Calculated properties

[DLPNO-CCSD(T)/CBS//B3LYP-D4 plus ωB97M-V/SMD solvation] aqueous cleavage of the Si-O bond of Si(OH)2-O in the ring Si(OH)2O(SiH2O) (a cluster model of strained SiO2) by HO2⁻ (keeping its O-O bond), 3 further explicit waters, etchant at 1 mol/L, associative path (remark: this method missed its lab check): free energy of the pre-reaction complex with respect to the isolated reactants at 25 °C = -22.2 kJ mol⁻¹, ΔG_TS1 relative to the sum of the isolated reactants (Si–O bond making, T = 25 °C) = 17.3 kJ mol⁻¹, Gibbs free energy of the intermediate (adduct) relative to the separated reactants at 25 °C = -49.9 kJ mol⁻¹, G_rel(TS2) at 25 °C (Si–O bond rupture, isolated reactants = 0) = -45.8 kJ mol⁻¹, ΔG of the product complex vs. separated reactants (25 °C) = -93.9 kJ mol⁻¹
[ωB97M-V/SMD//B3LYP-D4] hydrolysis of the Si–O bond in the SiO₂ cluster model Si(OH)F₂-OSiH₃ by H2O in aqueous solution, 2 further explicit waters, in pure water, associative path (remark: this method missed its lab check): free energy of the pre-reaction complex with respect to the isolated reactants at 25 °C = 13.0 kJ mol⁻¹, Gibbs energy of activation for TS1 measured from the separated reactants (Si-O formation and H transfer, 25 °C) = 52.7 kJ mol⁻¹, relative free energy ΔG of the adduct IM1 at 25 °C (separated reactants taken as zero) = 36.7 kJ mol⁻¹, ΔG of TS2 vs. separated reactants (H transfer, 25 °C) = 42.1 kJ mol⁻¹, Gibbs free energy change from the separated reactants to the second intermediate, an adduct, at 25 °C = 38.5 kJ mol⁻¹, G(TS3, Si-O breaking) − ΣG(isolated reactants) at 25 °C = 40.9 kJ mol⁻¹